Computed values

Crystal, Space group, Functional, Result
Zn2Si2O3(PO4)2, C2, DFT (r2SCAN), ρ_calc 2.89 g/cm3
Li6HgBi, P-6m2, r²SCAN+rVV10, spectral bandwidth of optical hyperbolicity 0.00 eV; C* 9; CIE L* 64; a* (redness/greenness) -9; yellowness (b*) 3; lowest of the three principal plasma energies 2.68 eV
CsKAu, Pnma, DFT (r2SCAN), ρ_calc 4.72 g/cm3; cohesive energy (E_coh) 1.87 eV atom⁻¹; N(E_F) 0.782 per eV per atom
ScCoSn, Pnma, DFT (r2SCAN), volume per atom 17.4 Å³ per atom
Na3LiWO5, P-1, DD-r²SCANH with spin-orbit coupling, "DD-r²SCANH direct–fundamental gap difference E_g,dir − E_g 0.00 eV"
1T'''-MoS2, P31m, r²SCAN+rVV10, wavenumber of the softest optical phonon -59 cm^-1; ω_max(Γ) with LO–TO splitting 469 cm^-1
InTeI, "P3m1, #156", r²SCAN+rVV10, maximum eigenvalue of the hole effective-mass tensor 2.19 m0; vertical energy spacing from the valence band edge to the next band below 0.00 eV; minimum interband spacing to the next-higher band over near-edge electron states 2.94 eV; closest approach in energy of the top valence band to the next lower band around the VBM 0.00 eV
PClF2, "P21/m, #11", the Bethe-Salpeter equation for an X-ray absorption spectrum (on r²SCAN's bands), P K-edge XANES first-peak cross section (BSE) 1.222 Mb